Calculated properties

r²SCAN+rVV10 run on amorphous HfO₂ surface with an OH density of 6.7 nm⁻², reaction O-[C3H9Si]* + InCp → O-In* + [C3H9Si]C5H5 (InCp = (cyclopentadienyl)indium) at a full inhibitor layer of (dimethylamino)trimethylsilane (bound by SiMe3(NMe2) + H* → SiC3H9* + C2H7N; 2.5 per nm²), slab cell with a surface area of 1.19 nm² (remark: not checked against measurements; one patch of a glass that a learned potential made) finished: energy change of reaction from isolated reactants to adsorbed products = 0.44 eV, reaction energy from the separated reactants to the separated products = 0.73 eV
rev-vdW-DF2//r²SCAN+rVV10 run on Ru(0001), with a full layer of H in fcc hollows, reaction MoF6 → MoF5* + F*, 1.01 nm² cell (remark: not checked against measurements) finished: energy change of reaction from isolated reactants to adsorbed products = 1.22 eV
ωB97M-V//r²SCAN+rVV10 run on amorphous SiO₂ with a surface F density of 4.1 nm⁻², reaction F* + Hf(MeCp)2Me(OMe) → OMe* + Hf(MeCp)2MeF (Hf(MeCp)2Me(OMe) = methoxo(methyl)bis(methylcyclopentadienyl)hafnium), slab cell with a surface area of 1.45 nm² (remark: not checked against measurements; one patch of a glass that a learned potential made; the slab has a lower form) finished: energy change of reaction from isolated reactants to adsorbed products = -1.00 eV, reaction energy from the separated reactants to the separated products = -0.26 eV, product desorption energy = 0.74 eV
rev-vdW-DF2//r²SCAN+rVV10 run on bare copper(111), reaction [C2H4S2]H* + Ru(EtCp)2 → [C2H4S2]Ru(EtCp)* + EtCpH (Ru(EtCp)2 = bis(ethylcyclopentadienyl)ruthenium) at a full inhibitor layer of 1,2-ethanedithiol (bound by ethanedithiol → C2H5S2* + ½ H2; 6.1 per nm²), less one molecule per cell,, slab cell with a surface area of 1.48 nm² (remark: not checked against measurements; the reference layer relaxed to a lower form) finished: energy change of reaction from isolated reactants to adsorbed products = -0.42 eV, reaction energy from the separated reactants to the separated products = 1.58 eV
rev-vdW-DF2//r²SCAN+rVV10 run on clean TiN (100) facet, reaction [C6H6N]* + SiH3(NSi2H6) → NSi2H6* + [C6H6N]SiH3* at a full inhibitor layer of aniline (bound by aniline → C6H6N* + ½ H2; 4.5 per nm²), less one molecule per cell,, slab cell with a surface area of 1.78 nm² (remark: not checked against measurements) finished: energy change of reaction from isolated reactants to adsorbed products = 0.07 eV
rev-vdW-DF2//r²SCAN+rVV10 run on bare tungsten(110), reaction MoF6 → MoF5* + F* at a full inhibitor layer of butanethiol (bound by BuSH → C4H9S* + ½ H2; 6.1 per nm²), slab cell with a surface area of 1.48 nm² (remark: not checked against measurements; other bonds change too; the inhibitors move aside, over an unknown barrier) finished: energy change of reaction from isolated reactants to adsorbed products = -1.14 eV